Calculated properties

Q: What does WC give for Ni3Sn-type LaAl3 in P63/mmc (remark: doubtful)?
A: The density of electronic states g(E) within roughly 0.2 eV on either side of the Fermi level is 0.314 states/eV per atom.

Task: estimate the WC result for a neutral V_O center (site 1 of 2) in sodium carbonate in P1̄ (36-atom host supercell, chemical potentials taken from the elemental phases) (remark: doubtful: it includes the strain energy of another functional's geometry).
Answer: formation enthalpy 4.68 eV

Q: What does PBE give for the (010) surface of NbVO5 in Cm (7.4 Å film) (remark: doubtful: it includes the strain energy of another functional's geometry)?
A: The specific surface energy is 0.40 J/m2.

Task: estimate the PBE result for the (112̄0) surface plane of InScN₂ in P3m1 (3.5 Å thin film).
Answer: E_vac − E_CBM 2.90 eV